crystal & symmetry & case & theory & lattice parameter a [Å] & cell parameter along the b axis [Å] & lattice parameter c [Å] & mean dopant–neighbour distance over the 2 closest atoms [Å] & per-atom volume change ΔV/V_0 [%] \\
\hline
ZrBr2I2 & P-1 & vanadium replacing Zr, on 1 of 6 sublattice sites & r2SCAN+D3(BJ) & 6.974 & 7.661 & 7.660 & 2.323 & -1.640 \\